Calculated properties

RPBE//rev-vdW-DF2 run on the reaction SiCl3N(CH3)2* → SiCl2N(CH3)2* + Cl* on Si-terminated C49-TiSi2(021) (axes a < c < b) (remark: not checked against measurements) finished: reaction energy (each species adsorbed separately) = -0.51 eV
RPBE//r2SCAN+rVV10 run on otherwise hydrogen-covered (000-1) face of 4H-SiC with bilayer steps, reaction SiH2(g) → SiH2* (addition to dangling bonds; one Si atom bonds to the bare site) at a bare Si atom at a step's edge, a neighbouring Si bears H, 2.62 nm² cell (remark: not checked against measurements; a structure isn't fully relaxed) finished: reaction energy (from the separated reactants to the product) = -2.04 eV
ωB97M-V//r2SCAN+rVV10 run on OH-terminated amorphous HfO2 (6.7 OH nm⁻²), reaction O-H* + Hf(MeCp)2Me2 → O-Hf(MeCp)2Me* + CH4 (Hf(MeCp)2Me2 = dimethylbis(methylcyclopentadienyl)hafnium), 1.19 nm² cell (remark: not checked against measurements; one patch of a glass that a learned potential made) finished: reaction energy (from the separated reactants to the adsorbed products) = -2.70 eV, reaction energy (from the separated reactants to the separated products) = -2.40 eV, reaction energy (from the separated reactants to the separated products, with the surface annealed) = -2.57 eV, desorption energy of the gaseous product = 0.30 eV
optB88-vdW//rev-vdW-DF2 run on elementary step CH4* → CH3* + H* on CH-covered Ru(0001) with 13.8 preadsorbed CH per nm², 1.02 nm² cell (remark: not checked against measurements) finished: reaction energy (each species adsorbed separately) = 1.78 eV
r2SCAN+rVV10//rev-vdW-DF2 run on decomposition of adsorbed Ti(NH3)Br to adsorbed TiBr and adsorbed NH3 on N/Ti-terminated TiN(100) (remark: this method puts whole depositions too far uphill) finished: reaction energy (each species adsorbed separately) = 0.31 eV
RPBE//r2SCAN+rVV10 run on Nb(110) with a terrace Cl coverage of 3.3 nm⁻², etch step *NbCl2 + *Cl → NbCl3(g) (the Nb is an adatom, and takes Cl from the terrace), 1.23 nm² cell (remark: not checked against measurements) finished: reaction energy (to the adsorbed products, before desorption) = 0.37 eV, reaction energy (to the adsorbed product in its lowest form found) = 0.26 eV
r2SCAN+rVV10 run on clean Si(001)-2×1 with rebonded SB steps, reaction C2H2(g) → C2H2* (addition to dangling bonds; one C atom bonds to each site) at the two atoms of the upper terrace's last dimer (bare Si and bare Si), 4.73 nm² cell (remark: not checked against measurements; the steps were kept buckled, though a level form with spins is lower in some methods) finished: reaction energy (from the separated reactants to the product) = -2.99 eV
rev-vdW-DF2//r2SCAN+rVV10 run on bare W(110) surface, reaction SiMe2(C2H4CF3)(NMe2) → C7H15F3NSi* + H* (by C-H scission; SiMe2(C2H4CF3)(NMe2) = (dimethylamino)dimethyl(3,3,3-trifluoropropyl)silane), 1.13 nm² cell (remark: not checked against measurements) finished: reaction energy (from the separated reactants to the adsorbed products, with the surface annealed) = -2.12 eV